Computed values

We ran TPSS on tetragonal LiSr2NS in P4/mmm, #123 and found that its formation energy is -1.17 eV atom⁻¹. We ran mBEEF on tetragonal La2IrGaSb in P4/mmm, #123 (remark: doubtful: it includes the strain energy of another functional's geometry) and found that its formation energy is -0.91 eV atom⁻¹.